In2 on S-deficient monolayer MoS2 (freestanding, one S vacancy per 16 top S sites) (lowest-lying isomer found, unreacted with the support) was studied in HSE06+D3(BJ)//r²SCAN+rVV10 (remark: the same calculation in r2SCAN+rVV10 missed its lab check; the program warned about an electronic state; the flat form isn't level), where its average binding energy per atom of the supported cluster, free-atom reference (positive = bound) equals 2.82 eV.

a 6-atom Sn cluster on bare Si(100), with buckled dimers (p(2×2)) (lowest form found, unreacted with the surface) was studied in r²SCAN+rVV10 (remark: this method missed its lab check; a larger cell may hold a lower, longer shape; the flat form isn't level), where its average binding energy per atom of the supported cluster, free-atom reference (positive = bound) equals 3.77 eV, its E_frag (4 + 2 atoms, fragments adsorbed) equals -0.03 eV and its E_frag (3 + 3 atoms, fragments adsorbed) equals -0.43 eV.

an adsorbed manganese cluster of 6 atoms on clean monoclinic HfO2(-111) (lowest-lying isomer found, unreacted with the support) was studied in DFT (PBEsol) (remark: the same calculation in r2SCAN+rVV10 missed its lab check; the program warned about an electronic state; a cluster changed between flat and heaped in this method; the flat form isn't level), where its average binding energy per atom of the supported cluster, free-atom reference (positive = bound) equals 2.77 eV, its E_frag (4 + 2 atoms, fragments adsorbed) equals 3.02 eV and its E_frag (3 + 3 atoms, fragments adsorbed) equals 3.47 eV.

Within DFT (PBEsol), a 4-atom Sn cluster on TiN(111), with a full layer of NH in the places of the next N (lowest form found, unreacted with the surface) (remark: the same calculation in r2SCAN+rVV10 missed its lab check; the program warned about an electronic state; an idealized termination) is found to have an average binding energy per atom of the supported cluster, free-atom reference (positive = bound) of 2.72 eV.